DFT results

- bare monoclinic HfO2(-111), surface Hf atom (bonded to 6 O, and to O of the adsorbate; 0.9 Å below the adsorbate-free surface's top heavy atom; one of 2 alike) beside intact adsorbed CoCp(CO)2, coverage 0.76 per nm²: r2SCAN+rVV10 shortest bond length Hf-O 2.06 Å, longest bond length Hf-O 2.34 Å, bond length Hf-O (to the adsorbate) 2.13 Å